| Formula | Symmetry | Case | Theory | Result |
|---|---|---|---|---|
| Rb2TlPt3Ir3B7N7Te12 | P3 | - | r²SCAN+rVV10 | average volume per atom 23 A^3/atom |
| Pt4Si | I41/amd | (116)-oriented surface | r²SCAN | work function φ 5.5 eV |
| BiIrO4 | P21/c | - | r²SCAN | ΔE_f -1.0 eV atom⁻¹ |
| La2Mg3Si3O12 | I41/acd | - | r²SCAN | net magnetization 0.0 Bohr magnetons per atom |